First-principles data

We ran MACE-MPA-0 (machine-learned potential) on Hg6SSe4Te [P3m1, no. 156] and found that its G_VRH is 13.01 GPa, its modulus of elasticity (Hill average) is 35.16 GPa, its single-crystal elastic constant C11 is 58.05 GPa, its single-crystal elastic constant C12 is 34.23 GPa, its single-crystal elastic constant C13 is 26.43 GPa and its single-crystal elastic constant C33 is 65.17 GPa.

We ran GFN1-xTB (tight binding) on B2NP [P-6m2, no. 187] (remark: doubtful: it relaxed to a cell whose proportions differ from the given one's by over 8%) and found that its G_VRH is 18.46 GPa, its modulus of elasticity (Hill average) is 52.36 GPa, its single-crystal elastic constant C11 is 403.5 GPa, its single-crystal elastic constant C12 is 391.4 GPa, its single-crystal elastic constant C13 is 12.00 GPa and its single-crystal elastic constant C33 is 30.16 GPa.

When ordered PtGe0.5Si0.5 [P2_1/m, no. 11] is calculated with SevenNet-0 (machine-learned potential), the G_VRH is 12.41 GPa and the modulus of elasticity (Hill average) is 35.97 GPa.

We ran PBE+D3(BJ) on CdS (cadmium sulfide) [F-43m, no. 216] (keeping the CdSe lattice) and found that its G_VRH is 18.11 GPa, its modulus of elasticity (Hill average) is 45.36 GPa, its single-crystal elastic constant C11 is 45.58 GPa, its single-crystal elastic constant C12 is 23.01 GPa and its single-crystal elastic constant C44 is 24.87 GPa. Experiment gives unstrained CdS (hexagonal, P63mc) a shear modulus of 15 GPa (polycrystal, 293 K) and a Young's modulus of 42 GPa (293 K, polycrystal average from single-crystal data).

We ran PET-OMat-S (machine-learned potential) on GaAlAsSb [P3m1] (on the lattice of GaAlPSb) and found that its G_VRH is 31.67 GPa, its modulus of elasticity (Hill average) is 82.53 GPa, its single-crystal elastic constant C11 is 118.7 GPa, its single-crystal elastic constant C12 is 52.21 GPa, its single-crystal elastic constant C13 is 38.19 GPa and its single-crystal elastic constant C33 is 134.3 GPa.

We ran rigid-ion Morse (force field) on ordered Sr0.5Ca0.5O [P-6m2, no. 187] and found that its G_VRH is 46.11 GPa, its modulus of elasticity (Hill average) is 118.3 GPa, its single-crystal elastic constant C11 is 139.2 GPa, its single-crystal elastic constant C12 is 65.75 GPa, its single-crystal elastic constant C13 is 46.23 GPa and its single-crystal elastic constant C33 is 231.9 GPa.

We ran PET-OMat-S (machine-learned potential) on wurtzite tin carbide [P6_3mc, no. 186] and found that its G_VRH is 90.70 GPa, its modulus of elasticity (Hill average) is 217.4 GPa, its single-crystal elastic constant C11 is 246.6 GPa, its single-crystal elastic constant C12 is 58.60 GPa, its single-crystal elastic constant C13 is 48.71 GPa and its single-crystal elastic constant C33 is 276.2 GPa.

When Sn3SeTe2 [P-3m1] (on the lattice of Pb3SeTe2) is calculated with PBEsol, the G_VRH is 26.34 GPa, the modulus of elasticity (Hill average) is 63.30 GPa, the single-crystal elastic constant C11 is 68.70 GPa, the single-crystal elastic constant C12 is 14.62 GPa, the single-crystal elastic constant C13 is 23.60 GPa and the single-crystal elastic constant C33 is 57.38 GPa.

When Ba2ScTaO6 [P4/mmm] is calculated with MACE-MPA-0 (machine-learned potential), the G_VRH is 90.91 GPa, the modulus of elasticity (Hill average) is 226.2 GPa, the single-crystal elastic constant C11 is 290.3 GPa, the single-crystal elastic constant C12 is 90.55 GPa, the single-crystal elastic constant C13 is 81.45 GPa and the single-crystal elastic constant C33 is 242.6 GPa.

When CdInAlO4 [R3m] is calculated with MACE-MPA-0 (machine-learned potential), the G_VRH is 42.13 GPa, the modulus of elasticity (Hill average) is 115.1 GPa, the single-crystal elastic constant C11 is 198.4 GPa, the single-crystal elastic constant C12 is 103.5 GPa, the single-crystal elastic constant C13 is 107.8 GPa and the single-crystal elastic constant C33 is 273.1 GPa.

We ran PBEsol on ordered SrHf0.5Zr0.5O3 [P4/mmm, no. 123] (keeping the Ba2HfZrO6 lattice) and found that its G_VRH is 91.91 GPa, its modulus of elasticity (Hill average) is 227.7 GPa, its single-crystal elastic constant C11 is 307.0 GPa, its single-crystal elastic constant C12 is 64.45 GPa and its single-crystal elastic constant C13 is 64.46 GPa.

We ran MACE-MPA-0 (machine-learned potential) on Ag2NiSn [Pm, no. 6] and found that its G_VRH is 15.22 GPa, its modulus of elasticity (Hill average) is 42.49 GPa, its Poisson's ratio (Hill) is 0.396, its polycrystalline longitudinal elastic wave velocity vl is 3.073 km s⁻¹, its polycrystalline shear wave velocity is 1.276 km s⁻¹ and its Debye characteristic temperature from elastic data is 165.7 K.